Computed values

Compound, Case, Method, Remark, Result
a-GaZnO (Ga:Zn = 2:1), "Ga atom (with a share of the trapped electrons; neighbours O at 1.88 and 1.90 Å; H at 1.79 Å; nearest metal Zn at 2.32 Å; 1.4 Å from the defect) at an O vacancy holding one H (charge -1; as H on metal; the missing O was bonded to 2 Ga and 1 Zn; nearest metals Ga at 1.4 Å, Zn at 1.8 Å, Ga at 2.2 Å, Ga at 3.1 Å and Ga at 3.2 Å)", HSE06 ΔSCF on r2SCAN geometries, "not checked against measurements; a learned potential made the glass; metals trap two of the electrons; without the cell's charged background, about 0.2 eV higher per unit of positive charge", "Ga 2p chemical shift in binding energy, referenced to the average of all Ga sites in the defect-free film -0.19 eV"
Al2O3 film on a cation-terminated (001) In0.5Ga0.5As substrate, Ga atom (bonded to 1 O at 1.83 Å and 2 As at 2.45 to 2.47 Å; 3.2 Å from the defect's centre; 0.6 Å into the In0.5Ga0.5As from the interface) at an O vacancy (charge 0; 0.8 Å into the amorphous Al2O3 from the interface) in a stack, PBEsol ΔSCF on HSE06 geometries, atoms' shifts narrowly missed their lab check; one small model of the interface; the alloy is an ordered stand-in; atoms move off their sites, "Ga 2p binding energy minus its average over interior sites of the In0.5Ga0.5As without the defect 0.62 eV; initial-state term of the Ga 2p XPS chemical shift, measured from the mean peak position within the In0.5Ga0.5As layer of the defect-free model 0.34 eV; screening part of ΔBE(Ga 2p) vs. avg. BE inside defect-free In0.5Ga0.5As 0.28 eV"
amorphous oxide with a metal composition of In:Ga:Zn = 1:4:1, "Ga atom (neighbours O at 1.80, 1.86, 1.86 and 1.87 Å; nearest metal Ga at 3.11 Å; 2.56 Å from the defect) at an O vacancy (charge +2; the missing O was bonded to 1 In and 2 Ga; nearest metals Ga at 2.6 Å, In at 2.6 Å, Ga at 2.8 Å, Ga at 3.0 Å and Ga at 3.2 Å)", r2SCAN ΔSCF, "not checked against measurements; a learned potential made the glass; without the cell's charged background, about 0.2 eV higher per unit of positive charge", "Ga 2p chemical shift in binding energy, referenced to the average of all Ga sites in the defect-free film 0.09 eV"
amorphous In-Ga oxide (In:Ga = 1:2), "Ga atom (with a share of the trapped electrons; neighbours O at 1.87, 1.92 and 1.95 Å; nearest metal Ga at 2.49 Å; 3.81 Å from the defect) at interstitial H (charge -1; as a hydroxyl; nearest metals Ga at 2.4 Å, In at 2.6 Å, Ga at 2.7 Å, Ga at 2.8 Å and Ga at 3.1 Å)", LAK ΔSCF on r2SCAN geometries, "not checked against measurements; a learned potential made the glass; metals trap two of the electrons, and in HSE06 such forms are almost never as stable as charge +1; includes a lasting rearrangement of the glass; without the cell's charged background, about 0.2 eV higher per unit of positive charge", "Ga 2p chemical shift in binding energy, referenced to the average of all Ga sites in the defect-free film -0.45 eV"
Si3N4 on the polar faces of Al0.25Ga0.75N, Ga atom (bonded to 3 N at 1.94 to 1.98 Å; 1.9 Å from the defect's centre; 4.0 Å into the Al0.25Ga0.75N from the interface at the N face (000-1) of Al0.25Ga0.75N) at an N vacancy (charge +1; 3.3 Å into the Al0.25Ga0.75N from the interface at the N face (000-1) of Al0.25Ga0.75N) in a stack, PBEsol ΔSCF on HSE06 geometries, atoms' shifts narrowly missed their lab check; one small model of the interface, Ga 2p core-level shift (CLS) referenced to the same atom in the defect-free cell 0.37 eV; contribution of initial-state effects to the gallium 2p XPS shift compared with the same atom without the defect 0.81 eV; core-hole screening contribution to the Ga 2p shift with respect to the same atom in the absence of the defect -0.44 eV
amorphous Ga2O3, "Ga atom (neighbours O at 1.81, 1.84, 1.85 and 1.87 Å; nearest metal Ga at 3.02 Å; 3.94 Å from the defect) at an O vacancy (charge +2; the missing O was bonded to 3 Ga; nearest metals Ga at 2.4 Å, Ga at 2.5 Å, Ga at 2.7 Å, Ga at 3.1 Å and Ga at 3.7 Å)", r2SCAN ΔSCF, "not checked against measurements; a learned potential made the glass; includes a lasting rearrangement of the glass; without the cell's charged background, about 0.2 eV higher per unit of positive charge", "Ga 2p chemical shift in binding energy, referenced to the average of all Ga sites in the defect-free film -0.35 eV"
Al2O3-on-GaN heterostructure with (0001) substrate orientation, Ga atom (bonded to 3 N at 1.93 to 1.97 Å; 1.9 Å from the defect's centre; 1.7 Å into the GaN from the interface at the N face (000-1) of GaN) at an N vacancy (charge +1; 0.9 Å into the GaN from the interface at the N face (000-1) of GaN) in a stack, r2SCAN ΔSCF on HSE06 geometries, atoms' shifts narrowly missed their lab check; one small model of the interface; the glass has partly ordered, Ga 2p core-level shift (CLS) referenced to the same atom in the defect-free cell 0.42 eV
amorphous oxide with a metal composition of In:Ga:Zn = 3:2:1, "Ga atom (neighbours O at 1.82, 1.83, 1.90 and 1.97 Å; nearest metal Ga at 2.82 Å; 1.86 Å from the defect) at an O vacancy (charge +2; the missing O was bonded to 1 In and 2 Ga; nearest metals Ga at 1.9 Å, Ga at 2.1 Å, In at 2.1 Å, In at 3.3 Å and Ga at 3.5 Å)", HSE06 ΔSCF on r2SCAN geometries, "not checked against measurements; a learned potential made the glass; includes a lasting rearrangement of the glass; without the cell's charged background, about 0.2 eV higher per unit of positive charge", "Ga 2p chemical shift in binding energy, referenced to the average of all Ga sites in the defect-free film 0.78 eV"
amorphous Ga-Zn oxide (Ga:Zn = 1:5), "Ga atom (neighbours O at 1.81, 1.86, 1.86 and 1.87 Å; nearest metal Zn at 2.73 Å), defect-free, quenched sample 6", HSE06 ΔSCF on r2SCAN geometries, not checked against measurements; a learned potential made the glass, "Ga 2p chemical shift in binding energy, referenced to the average of all Ga sites in the defect-free film 0.08 eV"
amorphous oxide with a metal composition of In:Ga:Zn = 1:3:6, nearest metal to an H on metal at an O vacancy holding one H (charge -1; with two electrons trapped on metals), r2SCAN ΔSCF, "not checked against measurements; a learned potential made the glass; without the cell's charged background, about 0.2 eV higher per unit of positive charge; most sites may ionize in a larger cell; most sites are probably less stable than at charge +1", "average Ga 2p binding energy shift for 11 sites occupied by Ga, with respect to the Ga average in the defect-free film 0.05 eV; lowest Ga 2p binding energy shift among 11 Ga sites with respect to the Ga average in the defect-free film -0.32 eV; XPS binding-energy shift of Ga 2p from the gallium average in the defect-free film (highest value among 11 sites where the probed atom is Ga) 0.49 eV"
amorphous In-Ga-Zn oxide (In:Ga:Zn = 1:2:1), metal with a share of the trapped electrons at an O vacancy (charge 0), r2SCAN ΔSCF, not checked against measurements; a learned potential made the glass; some sites include a lasting rearrangement of the glass, "average Ga 2p binding energy shift for 38 sites occupied by Ga, with respect to the Ga average in the defect-free film -0.32 eV; lowest Ga 2p binding energy shift among 38 Ga sites with respect to the Ga average in the defect-free film -0.78 eV; XPS binding-energy shift of Ga 2p from the gallium average in the defect-free film (highest value among 38 sites where the probed atom is Ga) 0.11 eV; intersite spread in the chemical shift of the Ga 2p photoelectron binding energy (1σ, restricted to the 38 sites where that atom is Ga) 0.23 eV; Ga 2p core-level shift (CLS) averaged over the 35 sites with 3 O as bonded neighbours and referenced to the mean Ga binding energy in the defect-free film -0.32 eV; Ga 2p core-level shift (CLS) averaged over the 3 sites with 4 O as bonded neighbours and referenced to the mean Ga binding energy in the defect-free film -0.34 eV"